Q: What does SCAN give for RbPbI$_{2}$Br (P4/mmm) (at 1 GPa)?
A: The CBM effective mass is 0.15 m₀.

Task: estimate the LDA result for RbCaBr2I (Pmma) (+2.4% uniaxial strain along [001]).
Answer: CBM effective mass 0.34 m₀